Computed values

Task: estimate the HSE06 result for V_O defect in the interface region of a-HfO2 on a-SiO2 (0.3 Å from interface 1 in a-HfO2, coordinated by 1 Hf and 1 Si) (remark: one site in one model; a lower structure may be missing; this method missed its lab check).
Answer: (+2/0) charge transition level above the a-HfO2 VBM 3.16 eV, E_C − E_t (+2/0, a-HfO2) 2.39 eV, (+2/0) charge transition level above the a-SiO2 VBM 3.99 eV and E_C − E_t (+2/0, a-SiO2) 3.48 eV